Calculated properties

At the SevenNet-0+D3(BJ) (machine-learned potential) level, In4S2SeTe [R3m] ([1-100], [0001] shear strain component = +1.12%) shows a strain-induced change in total energy of -0.229 meV per atom and a tangential stress of -0.031 GPa.

According to revPBE+D3(BJ), AlBN2 [P-3m1] (under an applied pressure of 6 GPa) has a hole effective mass (harmonic mean over directions) of 2.246 m0.

According to PET-OMAD-S (machine-learned potential), Si9Sn [R3m] has a lowest q = 0 optical phonon frequency ν_opt (minus sign if imaginary) of 44.12 cm-1.

At the r2SCAN level, Co2OS [P-6m2] shows an average Fermi velocity of 2.214 10⁵ m/s.

According to PBEsol, GePd4Sn [P-6m2] has an average volume per atom of 15.6 Å³ per atom.

At the PBEsol level, corundum-type Lu2S3 (ε = +2% along [11-20], all other strain components zero) shows an average nearest-neighbour interatomic distance of 2.646 Å, a shortest Lu–X distance (X in the first shell) of 2.646 Å and a largest Lu–ligand distance in the first coordination shell of 2.717 Å.

According to LDA, O10Ta3V [Pm] has an E_form of -2.99 eV/atom.

At the PBE level, AgCuAl6 [P-6m2] (at 2.5 GPa) shows a DOS near EF (about ±0.2 eV) of 0.412 states/eV per atom.

According to MACE-MPA-0 (machine-learned potential), CoRuGeSi [P4mm] (-2% biaxial strain in the (110) plane) has a strain-induced change in total energy of 13.32 meV per atom and a mean in-plane normal stress in the tension-positive convention of -8.573 GPa.

At the PBE+D3(BJ) level, MoReS4 [P-6m2] shows a density ρ of 6.674 g cm⁻³, an average nearest-neighbour interatomic distance of 2.398 Å, a lattice parameter a of 3.143 Å, a lattice parameter c of 11.94 Å and a S-site bond length averaged over the 3 nearest neighbours of 2.398 Å.

At the r2SCAN level, AgAlTe2 [I-42d] shows a density ρ of 5.278 g cm⁻³, an average nearest-neighbour interatomic distance of 2.675 Å, a lattice parameter a of 6.369 Å, a lattice parameter c of 12.10 Å and an Al-site bond length averaged over the 4 nearest neighbours of 2.634 Å. When AgAlTe2 (I-42d) is measured, a = 6.309, c = 11.85 Å (chalcopyrite, 298 K).

At the PBEsol level, MnNi2Pt [Pmm2] (biaxial ε∥ = +2%, (001) plane) shows a DOS near EF (about ±0.2 eV) of 1.035 states/eV per atom, an average Fermi velocity of 2.466 10⁵ m/s, a spin polarization around the Fermi energy of -24.19 %, a maximum local spin moment of 3.539 μB, a strain-induced change in total energy of 8.240 meV per atom and a mean in-plane normal stress in the tension-positive convention of 5.603 GPa.

At the PBE level, Co2NiRuSi8 [Cmmm] (biaxial ε∥ = +2%, (001) plane) shows a DOS near EF (about ±0.4 eV) of 0.352 states/eV per atom.

At the LDA level, K2SeBr6 [Fm-3m] (+2% uniaxial strain along [110], other dimensions held) (remark: doubtful) shows an average electron effective mass of 0.27 m0.

According to B3LYP, CdO2Zn [R3m] (+2% uniaxial strain parallel to [0001]) has a calculated smallest valence-to-conduction band gap at the same k-point of 1.655 eV.

At the MACE-MPA-0 (machine-learned potential) level, Co2Pd [P-6m2] shows an average volume per atom of 12.6 Å³ per atom.